{"formula": "the reaction Ru(PhEt)(chd)* → Ru(cyclo[C(CHCH3)CHCHCHCHCH])(chd)* + H* on Ru(0001) precovered with 7.5 O per nm²", "case": "1.59 nm² cell, PhEt: ethylbenzene, chd: 1,3-cyclohexadiene", "xc": "r2SCAN+rVV10//rev-vdW-DF2", "remark": "the same calculation in rev-vdW-DF2 missed its lab check on clean surfaces' barriers; any barrier to entering the layer is left out", "energy of the transition state relative to the gas-phase reactant [eV]": -1.58}
{"formula": "the reaction MoCl5* → MoCl4* + Cl* on Mo(110) precovered with 10.7 H per nm²", "case": "1.12 nm² cell", "xc": "optB88-vdW//rev-vdW-DF2", "remark": "the same calculation in rev-vdW-DF2 missed its lab check on clean surfaces' barriers; the saddle has no imaginary mode on a rigid slab; the layer rearranges into a higher form than its reference, and a lower one may exist", "energy of the transition state relative to the gas-phase reactant [eV]": -4.62}
{"formula": "I atom transfer from adsorbed TiI4 to the Si-terminated C54-TiSi2(111) surface, leaving TiI3*", "xc": "RPBE//rev-vdW-DF2", "remark": "the saddle has no imaginary mode on a rigid slab; the saddle is mainly another motion than the bond's breaking", "energy of the transition state relative to the gas-phase reactant [eV]": 0.22}
{"formula": "Si2H6* dissociation to SiH3SiH2* + H* on Cl/Rh(111) with 4.0 Cl atoms/nm²", "case": "1.01 nm² cell", "xc": "rev-vdW-DF2", "remark": "this method missed its lab check on clean surfaces' barriers; any barrier to entering the layer is left out; the saddle is mainly another motion than the bond's breaking", "energy of the transition state relative to the gas-phase reactant [eV]": -0.64}